First-principles data

Cd2Zn3S3Se2 (R3m), +2.4% uniaxial strain along [0001], other dimensions held
functional: PBE0
computed minimum direct band gap: 2.805 eV

YWF6 (Fm-3m), +0.5% biaxial strain in the (001) plane
functional: PBEsol
V/N: 18 A^3/atom

Pt3MoSe6Te2 (Pmm2)
functional: r²SCAN+D3(BJ)
computed band gap: 0.0 eV

Sr6N2BiAs (Fm-3m, #225)
functional: optB88-vdW
remark: doubtful: the gap is so narrow that the bands may be inverted
effective mass of electrons: 0.18 m0

intermetallic Zr4Ti4Ag3Hg (I4mm, #107)
functional: rVV10
computed band gap: 0.0 eV

intermetallic Cd3NbAu4 (P4/mmm, #123)
functional: PBEsol
computed band gap: 0.0 eV

ordered In0.2Sc0.8N (R-3m, #166)
functional: r2SCAN
harmonic mean of the directional hole effective masses: 0.400 m0

intermetallic PdPb4 (Ccce, #68)
functional: PBEsol
density: 11.59 g/cc
mean nearest-neighbour distance: 2.856 angstrom
a-axis lattice constant: 6.706 angstrom
b-axis lattice constant: 12.10 angstrom
lattice constant c: 6.608 angstrom
mean bond length between the Pb site and its 2 nearest neighbours: 2.882 angstrom